First-principles data

## Na4 Pm1 Te8 Tm3 (R-3m, #166)
r2SCAN+rVV10 shifted to the HSE06 gap results
remark: 4f levels left out
calculated onset above band gap: 1.00 eV
onset of direct absorption at 10 per μm: 2.94 eV
direct absorption at 589 nm: 0.19 per μm
efficiency of an ideal solar cell 0.5 μm thick by direct absorption: 9.3 %

## In1 Rh1 Sc1 (Pnma, #62)
r2SCAN results
mean interband ε2 from 800 to 2500 nm: 35

## In5 Mg1 Sn4 (P4/mmm, #123)
r2SCAN results
reflectance (450 nm): 87 %
reflectance (550 nm): 84 %
reflectance (633 nm): 86 %
reflectance (650 nm): 86 %

## Cr1 Si1 Ti1 (P-62m, #189)
r2SCAN results
wavelength (dip in reflectance): 580 nm
reflectance (dip in reflectance): 51 %

## Hf3 Ni2 Zn1 (P4/mmm, #123)
r2SCAN results
field gradient Vzz (Ni): -0.37 ×10²¹ V/m²
field gradient's asymmetry (Ni): 0.00
quadrupole coupling size (Ni): 1.43 MHz
highest NQR line (Ni): 0.716 MHz
field gradient Vzz (Zn): 0.50 ×10²¹ V/m²
field gradient's asymmetry (Zn): 0.00

## Ni2 Pd1 Y2 (Immm, #71)
r2SCAN results
unscreened plasma energy of free electrons: 3.92 eV
least unscreened plasma energy over polarisations: 3.40 eV
lowest plasmon: 7.00 eV
sunlight absorbed by an opaque piece: 42 %
daylight through a 10 nm film: 23 %
width of hyperbolic range: 0.00 eV

## MgAg4In (C2/m)
r2SCAN results
shear modulus: 18.6 GPa
Young's modulus: 52.2 GPa
Poisson ratio: 0.40
density: 8.68 g/cm³
hydrostatic bulk modulus: 86.4 GPa
universal anisotropy index: 51

## Ag1 Cl4 Cu2 Rb1 (I222, #23)
r2SCAN+rVV10 results
distance to the next valence band: 0.74 eV

## C16H8F3I3N2 (Pc)
r2SCAN+rVV10 results
calculated least direct gap: 2.85 eV
calculated band gap with spin-orbit coupling: 2.72 eV

## CaCo2Si2 (I4/mmm)
r2SCAN results
colour CIELAB (L*): 69
colour CIELAB (a*): 12
colour CIELAB (b*): -4
colour CIELAB (C*): 13

## Ca1 Cl9 K3 Mn2 (P-3m1, #164)
HSE06 results
calculated least direct gap: 5.74 eV

## B1 K1 S4 U1 (P21/m, #11)
HSE06 results
calculated least direct gap: 2.04 eV

## Ge2 Na2 O7 Sn2 (P-3, #147)
r2SCAN results
bulk over shear modulus: 1.80
longitudinal sound speed: 4.43 km/s
transverse sound speed: 2.50 km/s
mean sound speed: 2.78 km/s
Debye temperature: 336 K
minimum lattice thermal conductivity: 0.86 W/(m K)

## Ag1 Ga1 Mg1 (Pmma, #51)
r2SCAN results
volume: 18.1 Å³ per atom

## Ir3 La3 O11 (Pn-3, #201)
r2SCAN results
mean spins with what they induce (Ir): 0.78 μB

## MgNiIr2B (P4/mmm)
r2SCAN results
permittivity at 633 nm (ε1): 0.19
permittivity at 633 nm (ε2): 17

## Bi2Fe2Al2O9 (Pbam)
HSE06 results
calculated least direct gap: 3.78 eV
calculated band gap with spin-orbit coupling: 3.66 eV

## Al2 Au1 La1 Pd1 (P4/nmm, #129)
r2SCAN results
field gradient Vzz (La): 5.85 ×10²¹ V/m²
field gradient's asymmetry (La): 0.00
quadrupole coupling size (La): 29.2 MHz
highest NQR line (La): 6.25 MHz

## Sr2CaGe2 (P4/mbm)
r2SCAN results
resistivity times mean free path along worst axis: 78.6 ×10⁻¹⁶ Ω m²
spin polarisation of current: 8 %

## N6 Sr3 U1 Y2 (C2/m, #12)
r2SCAN results
formation energy: -1.52 eV per atom

## Cu1 Gd2 K1 Mo4 O16 (C2/c, #15), 155Gd Mössbauer parameters
r2SCAN results
isomer shift against a source in SmPd3 (Gd): 0.58 mm/s
quadrupole coupling (Gd): -2.19 mm/s
field gradient Vzz (Gd): -4.98 ×10²¹ V/m²
field gradient's asymmetry (Gd): 0.54

## Ni2Sn2Sb (P21/m)
r2SCAN results
field gradient Vzz (Sb): -7.84 ×10²¹ V/m²
field gradient's asymmetry (Sb): 0.39
quadrupole coupling size (Sb): 103 MHz
highest NQR line (Sb): 30.0 MHz

## O5 Pa1 Ti1 Tl1 (C2/c, #15)
HSE06 results
calculated least direct gap: 4.43 eV
calculated band gap with spin-orbit coupling: 4.28 eV
calculated least direct gap with spin-orbit coupling: 4.28 eV

## La3Rh2PdSn3 (P-62m)
r2SCAN results
electrons per atom (filled shells, La 5d): 2.2
band centre from the Fermi level (filled shells, La 5d): -2.29 eV
electrons per atom (filled shells, La 4f): 0.2
band centre from the Fermi level (filled shells, La 4f): -1.57 eV
electrons per atom (filled shells, Rh 4d): 8.4
band centre from the Fermi level (filled shells, Rh 4d): -2.11 eV